Q: What does r2SCAN+U give for Tm4FeVO10 in P1?
A: The shear modulus is 84 GPa and the Young's modulus is 214 GPa.

Q: What does r2SCAN+rVV10 give for AlWO5 in P-42_1m?
A: The volume is 11.4 Å³/atom.

Q: What does HSE06+D3 give for TiW2O7 in P-1?
A: The theoretical band gap is 0.24 eV.

Q: What does r2SCAN+rVV10 give for Ca5Bi6NiO12Cl6 in Pm?
A: The volume is 18.1 Å³/atom.

Task: estimate the G0W0 from r2SCAN (with r2SCAN's spin-orbit coupling added) result for Ga2TeSe2 in I4_1md.
Answer: theoretical least direct gap by G0W0 with spin-orbit coupling 2.92 eV and theoretical excess of the least direct gap over the band gap by G0W0 with spin-orbit coupling 0.10 eV

Task: estimate the DFT-r2SCAN result for Co3Si5 in I4/m.
Answer: volume 11.9 Å³/atom

Q: What does DFT-r2SCAN give for ScTi3Pd12 in Im-3m?
A: The volume is 14.9 Å³/atom.

Q: What does DFT-HSE06 give for LiBe4In4Al5Si6N20 in Pc?
A: The volume is 10.2 Å³/atom.

Q: What does r2SCAN+rVV10 give for the Th4AuBi2As(1 1 1) surface in P4/mmm?
A: The surface energy is 1.02 J/m2.

Q: What does r2SCAN+rVV10 give for TbInSiO5 in C2/c (remark: 4f moments left out)?
A: The net magnetic moment is 0.00 μB/atom.

Q: What does DFT-r2SCAN give for Ba2TcO3 in Immm?
A: The net magnetic moment is 0.00 μB/atom.

Task: estimate the DFT-r2SCAN result for NiGe6 in P-3m1.
Answer: formation energy -0.04 eV/atom

Q: What does DFT-r2SCAN give for LiTh3SbO5 in P4/nmm?
A: The bulk modulus is 124 GPa.

Task: estimate the DFT-r2SCAN result for FeHgSn2 in P-3m1 (remark: the magnetic order is undecided).
Answer: net magnetic moment 0.01 μB/atom

Q: What does r2SCAN+U give for ZnMnO2 in I-42d?
A: The density is 5.05 g/cm³ and the energy above competing phases is 15 meV/atom.

Task: estimate the DFT-r2SCAN result for Y2Ti3N6 in C2/m.
Answer: theoretical band gap 0.31 eV

Task: estimate the DFT-r2SCAN result for ordered Na0.5Li0.5MnAs in P4/nmm.
Answer: largest atomic moment 3.88 μB, magnetisation 0.00 T and lead of parallel spins over the best other order -481 meV per magnetic atom

Task: estimate the r2SCANh result for Be4AlO4N in R-3m.
Answer: theoretical band gap 6.86 eV

Task: estimate the RPBE result for Ti5B8N in R-3m (compare: mixture).
Answer: volume in RPBE 8.89 Å³ per atom and formation energy in RPBE -1.077 eV per atom

Q: What does DFT-r2SCAN give for Mn2InC in R-3m?
A: The volume is 12.9 Å³/atom.

Task: estimate the r2SCAN+rVV10 result for Ni3Ga2Sb4 in P2_1/m.
Answer: volume 18.9 Å³/atom

Task: estimate the DFT-r2SCAN result for YVNi in P4/nmm.
Answer: bulk modulus 90 GPa

Task: estimate the DFT-r2SCAN result for Fe4Al3 in I4/mmm.
Answer: formation energy -0.20 eV/atom

Task: estimate the DFT-r2SCAN result for TcAu2Tl5 in P4/nmm.
Answer: formation energy 0.04 eV/atom